clean, distorted cubic TaN(100) surface, C atom (bonded to 2 H, C and S) of intact adsorbed EtSH, coverage 0.65 per nm² / PBEsol ΔSCF on r2SCAN+rVV10 geometries (remark: not checked against measurements; the thin slab distorts; the surface is metastable, as it has a lower form; the slab is probably too thin, so it may be 0.4 eV off) / core-level C 1s binding-energy shift (relative to C bonded to 2 H, C and S in gaseous EtSH, after adding the adsorbate-free surface's work function): -1.93 eV
reaction Mo((CH3)3CN)2(N(CH3)2)2* → Mo((CH3)3CN)(N(CH3)2)2* + (CH3)3CN* on Mo(110) precovered with 4.6 H per nm², 1.75 nm² cell / harmonic transition-state theory on r2SCAN+rVV10//rev-vdW-DF2 (remark: the same calculation in rev-vdW-DF2 missed its lab check on clean surfaces' barriers; may be too fast, as any rise to the separated fragments isn't counted) / log10 of the rate constant of the forward reaction in s⁻¹ at 200 °C: 8.1 / log10 of the rate constant of the forward reaction in s⁻¹ at 300 °C: 9.0 / log10 of the rate constant of the forward reaction in s⁻¹ at 400 °C: 9.7 / log10 of the probability of reaction per impinging gas molecule at 300 °C, provided the layer does not block it: 0.0
gas-phase dissociative ionization e⁻ + Ta(NEt2)2 → Ta(NEt2)⁺ (rearranged) + NEt2 + 2 e⁻ / PBE0-D3(BJ)//ωB97X-D3(BJ) (remark: not checked against measurements; a ground state's spin is unsure) / thermodynamic energy threshold E_thr at 0 K: 10.01 eV
amorphous InGaZnO_x (In/Ga/Zn molar ratio 2/1/1), O atom (bonded to 1 In and 3 Zn; 2.82 Å from the defect) at an O vacancy holding two H (charge 0; as two H on metals; the missing O was bonded to 1 In, 1 Ga and 1 Zn; nearest metals Zn at 1.5 Å, Ga at 2.0 Å, In at 2.2 Å, Ga at 2.8 Å and Zn at 3.7 Å) / HSE06 on r2SCAN geometries (remark: such values missed their lab check; a learned potential made the glass) / ¹⁷O quadrupolar coupling constant C_Q: -2.19 MHz